Re on Ge's site in cristobalite-like GeSe2 (I-42d) (with chemical potentials relative to the elements of 0 eV for Re and 0 eV for Ge) was studied in r2SCAN+rVV10 with HSE06 band edges (remark: not checked against measurements), where its formation energy in the +2 charge state with the Fermi level at the valence band maximum equals 0.72 eV, its formation energy in the +1 charge state with the Fermi level at the valence band maximum equals 0.85 eV, its formation energy in the 0 charge state with the Fermi level at the valence band maximum equals 1.73 eV, its formation energy in the -2 charge state with the Fermi level at the valence band maximum equals 5.20 eV and its formation energy in the -3 charge state with the Fermi level at the valence band maximum equals 7.48 eV.
Hf on Mg's site in MgZnO2 (Pmc21) (an ordered alloy, in the growth that favours it most, with chemical potentials relative to the elements of -4.84 eV for Hf and -2.66 eV for Mg) was studied in r2SCAN with HSE06 band edges (remark: the host itself is unstable; the chemical potentials are unsure; not checked against measurements), where its formation energy in the +2 charge state with the Fermi level at the valence band maximum equals -4.45 eV and its midgap formation energy equals -0.59 eV.
The point defect Mn_{i} in trigonal tellurium (P3121) (in the growth that favours it most, with chemical potentials relative to the elements of -1.34 eV for Mn) was studied in r2SCAN+rVV10 with HSE06 band edges (remark: an unsure finite-size correction; a lower state may be missing; not checked against measurements), where its formation energy in the +2 charge state with the Fermi level at the valence band maximum equals 0.84 eV, its formation energy in the +1 charge state with the Fermi level at the valence band maximum equals 1.22 eV and its midgap formation energy equals 1.45 eV.
Within r2SCAN with HSE06 band edges, the point defect Ca_{Y} in rhombohedral yttrium oxide fluoride (R-3m) (in the growth that favours it most, with chemical potentials relative to the elements of -5.71 eV for Ca and -8.04 eV for Y) (remark: not checked against measurements) is found to have a formation energy in the +2 charge state with the Fermi level at the valence band maximum of 0.01 eV, a formation energy in the +1 charge state with the Fermi level at the valence band maximum of 0.82 eV, a formation energy in the -1 charge state with the Fermi level at the valence band maximum of 3.11 eV and a midgap formation energy of -0.21 eV.